Calculations on Ni4Bi2S [P-1] with r2SCAN+rVV10 yield a heat of formation of -0.12 eV atom⁻¹.
Calculations on Ga2O [P4/nmm] with r²SCAN yield a heat of formation of -1.02 eV atom⁻¹. Experiment gives Ga2O (phase not stated) a formation enthalpy of -85 kcal/mol (298 K).
Calculations on Zr9C [C2/m] with r²SCAN yield a heat of formation of -0.20 eV atom⁻¹.
Calculations on NaFeAs [P4/nmm] with r²SCAN yield a heat of formation of -0.41 eV atom⁻¹.
Calculations on kesterite copper zinc germanium sulfide with r²SCAN yield a heat of formation of -0.57 eV atom⁻¹.
With r2SCAN+rVV10, we obtain for ZrO(NO2)2 [Imm2] a heat of formation of -1.28 eV atom⁻¹.
Calculations on Ga6B [R-3m] with r²SCAN yield a heat of formation of 0.19 eV atom⁻¹.
With r2SCAN+U, we obtain for La3ScO6 [Cmc2_1] (non-spin-polarized) a heat of formation of -3.78 eV atom⁻¹.